Cr₈Al₃B (space group P422) by hybrid DFT (HSE06) (remark: without LO-TO splitting) → highest phonon wavenumber at q = 0 (without LO–TO splitting) 663 cm^-1
In₄PAsSb₂ (space group Amm2) by PET-MAD-S 1.6 (machine-learned potential) (remark: without LO-TO splitting) → highest phonon wavenumber at q = 0 (without LO–TO splitting) 277 cm^-1
KIrSe₂ (space group R3m) by DFT-PBEsol (remark: without LO-TO splitting) → highest phonon wavenumber at q = 0 (without LO–TO splitting) 221 cm^-1
Co₃Si (space group P6₃/mmc) by hybrid DFT (HSE06) (remark: without LO-TO splitting) → highest phonon wavenumber at q = 0 (without LO–TO splitting) 368 cm^-1